DFT results

formula, symmetry, case, method, remark, result
Pt2La2SiGe3, Amm2, -, r²SCAN, -, density of states N(E) averaged over approximately E_F ± 0.2 eV 0.333 states/eV per atom
intermetallic Rh3Zn, Imm2, "(100) biaxial strain, ε = +0.75%", v2-sregTM, -, density of states N(E) averaged over approximately E_F ± 0.2 eV 0.733 states/eV per atom; average band velocity magnitude at E_F 4.039 10⁵ m/s
CaWMnP2 (calcium tungsten manganese phosphide), I-4m2, -, HSE, -, density of states N(E) averaged over approximately E_F ± 0.2 eV 0.426 states/eV per atom; spin polarization near E_F -15.54 %; largest local magnetic moment (spin contribution) 3.425 Bohr magnetons
intermetallic LaAuCuGa2, P4/nmm, "+1% (001) biaxial strain, out-of-plane dimension fixed", r²SCAN, -, density of states N(E) averaged over approximately E_F ± 0.2 eV 0.540 states/eV per atom; mean in-plane stress σ_∥ (positive = tensile) 1.967 GPa
intermetallic RhNi3Ag2, Amm2, -, HISS, -, density of states N(E) averaged over approximately E_F ± 0.2 eV 0.223 states/eV per atom; spin polarization near E_F -15.76 %; largest local magnetic moment (spin contribution) 0.966 Bohr magnetons
Fe4Ir2GaSi (iron iridium gallium silicide), P-4m2, -, HSEsol, -, density of states N(E) averaged over approximately E_F ± 0.2 eV 0.286 states/eV per atom; spin polarization near E_F 3.93 %; largest local magnetic moment (spin contribution) 3.312 Bohr magnetons
CeCoSb2 (cerium cobalt antimonide), P4/nmm, "+1.6% (110) biaxial strain, out-of-plane dimension fixed", r²SCAN, -, density of states N(E) averaged over approximately E_F ± 0.2 eV 1.000 states/eV per atom; spin polarization near E_F 35.68 %; largest local magnetic moment (spin contribution) 1.201 Bohr magnetons
intermetallic Y3Ru2Zn4, C2/m, -, r²SCAN, -, density of states N(E) averaged over approximately E_F ± 0.2 eV 0.575 states/eV per atom; Voigt–Reuss–Hill shear modulus 26.14 GPa; VRH-averaged elastic modulus E 70.28 GPa; ν (Hill average) 0.344; longitudinal sound velocity v_l (polycrystalline) 3.981 km/s; polycrystalline shear wave velocity 1.941 km/s
intermetallic TiMo2Pt2Al4, C222, at 4 GPa, HSE, -, density of states N(E) averaged over approximately E_F ± 0.2 eV 0.600 states/eV per atom
intermetallic Nb6AgPd3, Amm2, -, HSE, -, density of states N(E) averaged over approximately E_F ± 0.2 eV 0.545 states/eV per atom
Ta2GaC MAX phase, P63/mmc, +0.75% uniaxial strain along [1-100], r²SCAN, -, density of states N(E) averaged over approximately E_F ± 0.2 eV 0.365 states/eV per atom; strain energy 0.658 meV atom⁻¹; stress along the uniaxial loading direction (positive for tension) 1.942 GPa
intermetallic PtAgCuAl, Pmmm, -, GGA-PBEsol, -, density of states N(E) averaged over approximately E_F ± 0.2 eV 0.377 states/eV per atom; average band velocity magnitude at E_F 6.915 10⁵ m/s
intermetallic MgVIr4Ga2, P4/mmm, -, r2SCAN+SOC, -, density of states N(E) averaged over approximately E_F ± 0.2 eV 0.434 states/eV per atom; largest local magnetic moment (spin contribution) 1.076 Bohr magnetons; largest orbital moment magnitude on any atom 0.015 Bohr magnetons
intermetallic LaCu2Ga, P63/mmc, -, AM05, -, density of states N(E) averaged over approximately E_F ± 0.2 eV 0.812 states/eV per atom
MnP-type NiSi, Pnma, under +6.75% shear between [001] and [010], HSE, -, density of states N(E) averaged over approximately E_F ± 0.2 eV 0.204 states/eV per atom
intermetallic SrAu4Bi4, I4/m, -, SOGGA, -, density of states N(E) averaged over approximately E_F ± 0.2 eV 0.359 states/eV per atom
intermetallic Fe7Ni, Pmmm, "(001) biaxial strain, ε = -0.75%", LDA, -, density of states N(E) averaged over approximately E_F ± 0.2 eV 1.176 states/eV per atom; spin polarization near E_F -17.50 %; largest local magnetic moment (spin contribution) 2.618 Bohr magnetons
Mg2Co2Si (magnesium cobalt silicide), P4/mbm, -, r²SCAN, -, density of states N(E) averaged over approximately E_F ± 0.2 eV 0.639 states/eV per atom; Voigt–Reuss–Hill shear modulus 65.70 GPa; VRH-averaged elastic modulus E 166.9 GPa; elastic modulus C11 223.9 GPa; elastic modulus C12 137.7 GPa; elastic modulus C13 49.89 GPa
FeS, P63/mmc, -, r2SCAN+rVV10, "doubtful: a missing or small moment may come from starting with too little spin, or none", density of states N(E) averaged over approximately E_F ± 0.2 eV 0.810 states/eV per atom; average band velocity magnitude at E_F 2.801 10⁵ m/s
intermetallic CuAg2Sn4, C2/m, -, optB88-vdW, -, density of states N(E) averaged over approximately E_F ± 0.2 eV 0.357 states/eV per atom
intermetallic Ta4W, I4/m, -, GGA-PBEsol, -, density of states N(E) averaged over approximately E_F ± 0.2 eV 1.052 states/eV per atom
Ni5GaP (nickel gallium phosphide), P4/mmm, "(100) biaxial strain, ε = -1.6%", r²SCAN, -, density of states N(E) averaged over approximately E_F ± 0.2 eV 0.166 states/eV per atom; strain energy 6.045 meV atom⁻¹; mean in-plane stress σ_∥ (positive = tensile) -5.570 GPa
intermetallic TaRhNi4, F-43m, "(111) biaxial strain, ε = -2%", HSE, -, density of states N(E) averaged over approximately E_F ± 0.2 eV 0.602 states/eV per atom; strain energy 14.25 meV atom⁻¹; mean in-plane stress σ_∥ (positive = tensile) -9.982 GPa
intermetallic ZrAgZn, P-62m, -, WC, -, density of states N(E) averaged over approximately E_F ± 0.2 eV 0.822 states/eV per atom